Simulation summary

Compound, Space group, System, Functional, Remark, Result
Ni4YP2, P42/mnm, -, r2SCAN meta-GGA, -, incompressibility 182 GPa
TiZr15Lu16O56, Cm, -, r2SCAN meta-GGA, -, formation enthalpy -3.67 eV atom⁻¹
CdAg2SiTeS3, Cm, -, r2SCAN meta-GGA, -, average volume per atom 24.2 Å^3/atom
NaTbCdTe3, Cmcm, -, r2SCAN+rVV10, -, average volume per atom 31.5 Å^3/atom
Ta3ZrC4(1 0 0) surface, I4/mmm, -, r2SCAN meta-GGA, -, work function Φ 3.32 eV
NiSr2LiN2, P42/mnm, -, r2SCAN meta-GGA, -, rigidity modulus 35 GPa; Young's modulus (Y) 89 GPa
YPt2B, P6222, (11-21) surface, r2SCAN meta-GGA, -, surface energy per unit area 1.75 J/m^2
In4SeS5, Imma, -, DD-RSH-CAM with spin-orbit coupling, -, calculated band gap Eg 1.67 eV
BeAg2SiTe4, I-4, -, HSE06 hybrid DFT, -, net magnetization 0.00 Bohr magnetons per atom
In5Y3(1 1 1) surface, Cmcm, -, r2SCAN meta-GGA, "on (111), next to Y", "ΔE‡_diss(H2*, r²SCAN) 0.14 eV; transition-state energy ETS for dissociative adsorption of H2 (r²SCAN) -0.08 eV"
Cu16Cd8HfSn7Te32, I-42m, -, r2SCAN+rVV10, -, formation enthalpy -0.26 eV atom⁻¹
RuCd31Se32, P1, -, r2SCAN meta-GGA, -, density ρ 6.92 g/cm³; formation energy ΔEcp relative to the most competing phases 117 meV atom⁻¹; E_coh 2.52 eV atom⁻¹